Calculated properties

compound & symmetry & system & method & remark & result \\
\hline
α-Al$_2$O$_3$ & R$\bar{3}$c & calcium substitutional on aluminum complexed with the oxygen vacancy, charge -1, atom: Ca with 5 O at 2.10 to 2.43 Å, part of the defect & r²SCAN & the vacancy's electrons may be shared out unevenly & net Bader charge on Ca in the ground state 1.43 e \\
TiSi & Pnma & calcium diffusing by the vacancy mechanism, on Si's site, paired with a vacancy of Si, axes b < c < a & r²SCAN & in the lowest pair an atom of Ti has filled the Si vacancy and left its own site empty & calcium Bader net charge in the minimum-energy state 1.13 e; μ(Ca) in the lowest-energy state 0.02 Bohr magnetons; ΔV$_{rel}$ (ground state) 8.6 Å^3; closest Ca-Ti contact in the lowest-energy structure 2.68 Å; closest Ca-Si contact in the lowest-energy structure 2.92 Å \\